First-principles data

Q: What does HSE06 give for a (110) film of Ca2Sn2AsP (about 12 Å thick, with Ba for the outermost Ca)?
A: The density of states within about 0.2 eV of the Fermi level is 0.212 states/eV per atom.

Q: What does r2SCAN give for Pd3Cu2 (I4/mmm)?
A: The calculated band gap is 0.00 eV.

Q: What does r2SCAN give for Rb₂Na₂Pb₄SbAs₃ (Cm)?
A: The longitudinal speed of sound in a polycrystal is 2.639 km/s, the transverse speed of sound in a polycrystal is 1.492 km/s and the elastic Debye temperature is 153.8 K.

Q: What does HSE06 give for Mg₇PbGe₄ (C2/m) (two solute atoms near each other) (remark: doubtful: it includes the strain energy of another functional's geometry)?
A: The interaction energy of the pair (negative for attraction) is 0.066 eV.

Task: estimate the HSE06+D3(BJ) result for a neutral vacant S site (Vac_S) (site 2 of 3) in ordered MoS₁.₅Se₀.₅ (Pmc2₁) (24-atom supercell, elemental reference states) (remark: doubtful: it includes the strain energy of another functional's geometry).
Answer: defect formation energy 3.93 eV

Task: estimate the PBEsol result for the (100) surface of InAu7Ge2 (I4/mmm) (8.7 Å film) (remark: doubtful: the cells may differ in a second way, such as a distortion that only some of them made, so their differences needn't come from the stated change).
Answer: surface energy 0.58 J/m2

Q: What does PBEsol give for substitutional In on the Al site (In_Al) (5-fold site) in Ca₂Au₄AgAl₃ (C222) (site fraction 1/9)?
A: The substitution energy is 0.57 eV.

Task: estimate the HSE06 result for a neutral Be interstitial (Beᵢ) in RbBe₄As₃ (P4/mmm) (64-atom supercell, elemental reference states) (remark: doubtful: it includes the strain energy of another functional's geometry).
Answer: defect formation energy 3.79 eV

Q: What does r2SCAN-L give for substitutional Pt on the Cu site (Pt_Cu) in Ca₃Cu₄Ga₄ (I4̄3m) (site fraction 1/16)?
A: The density of states within about 0.4 eV of the Fermi level is 0.456 states/eV per atom.

Q: What does r2SCAN give for substitutional Cu on the Ge site (Cu_Ge) (site 2 of 3) in La₂Pd₃ZnGe₄ (C222) (site fraction 1/12)?
A: The lattice constant a is 6.101 Å, the lattice constant b is 6.131 Å, the lattice constant c is 10.36 Å, the mean distance from the doped site to its 4 nearest neighbours is 2.552 Å and the change in volume per atom is -0.675 %.

Q: What does r2SCAN+rVV10 give for a neutral vacant N site (Vac_N) (next to 2 Co) in Ca₂CoCuN₂ (Pmmm) (24-atom supercell) (remark: doubtful)?
A: The net spin moment of the cell is 0.000 μB and the largest spin moment on one atom is 1.748 μB.

Task: estimate the MVS result for the (110) surface of Ga-III (I4/mmm) (14.0 Å film) (remark: doubtful: the run may have ended in a false, metastable or unconverged electronic or spin state).
Answer: work function 4.50 eV
In experiments on Ga (Cmce), the work function is 4.3 eV.

Q: What does HSE06 give for substitutional Hf on the Ti site (Hf_Ti) in SnB₂TiO₆ (R3̄) (site fraction 1/4)?
A: The substitution energy is -1.24 eV.

Q: What does r2SCAN give for TiNbSb (I4mm)?
A: The density of states within about 0.2 eV of the Fermi level is 0.556 states/eV per atom and the mean Fermi velocity is 3.910 10⁵ m/s.

Task: estimate the PBEsol result for neutral Sc on the Hf site (Sc_Hf) (next to 3 Hf, 1 Sc and 12 Zn) in ScHf₃Zn₈ (P3m1) (36-atom supercell, elemental reference states).
Answer: defect formation energy -0.35 eV

Q: What does r2SCAN+D4 give for a neutral vacant S site (Vac_S) (next to 2 Au) in LaAuS₂ (Pc) (32-atom supercell, elemental reference states)?
A: The defect formation energy is 2.42 eV.